Calculated properties

Y3NiAlS7 (space group P63), P substituting for S (site 3 of 3), 1 in 14; PBEsol+DMFT; largest long-lived d-shell local moment in the paramagnetic state: 1.526 μB; largest unscreened (instantaneous) d-shell local moment: 1.703 μB
Ca-Ag-Zn compound Ca5Ag4Zn, (101) slab, approx. thickness: 7 Å, orientation: {510} (parent cubic basis), substitution: Au for outermost Ag; DFT (r2SCAN); work function Φ: 3.22 eV
P4N3Cl11 (space group R3), O substituting for N, 1 in 6; DFT (r2SCAN); total spin moment m_s of the cell: 1 μB; maximum site-projected spin moment: 0.215 μB
V3W3Mo (space group P-1); DFT (LDA); density of states within about 0.4 eV of the Fermi energy: 0.731 states/eV per atom
Ba3MnGe2O8 (space group #164); DFT (r2SCAN); a-axis lattice constant: 5.778 angstrom; cell parameter along the c axis: 7.424 angstrom
PbAt2 (space group #186), nanosheet, N = 2 layers; DFT (LDA); orientationally averaged effective hole mass (harmonic average): 1.004 m0
ordered Ga0.5Al0.5Sb (space group #122); DFT (LDA); calculated smallest direct gap: 0.632 eV
Hf2Nb2CN2 (space group #44), Ta_Nb center (5-fold site), 10% Ta substitution; DFT (PBEsol); density of states within about 0.4 eV of the Fermi energy: 0.412 states/eV per atom